Simulation summary

* ZnSrP [C2/m]: DD-PBE0 calculated minimum direct energy gap 1.359 eV